Calculated properties

r2SCAN run on amorphous phase of InGaZnO₄ (270 K/ps quench), In atom (bonded to 5 O; 2.02 Å from the defect) at an O vacancy (charge +2; the missing O was bonded to 2 In and 1 Zn; nearest metals Zn at 2.0 Å, In at 2.0 Å, In at 2.6 Å, Ga at 3.1 Å and Ga at 3.2 Å) (remark: not checked against measurements; a learned potential made the glass; without the cell's charged background, about 0.2 eV higher per unit of positive charge; with the core hole its sign may differ) finished: initial-state ΔBE(In 1s) vs. the In mean in the defect-free film = 0.03 eV, initial-state ΔBE(In 1s) vs. the same atom without the defect = 0.49 eV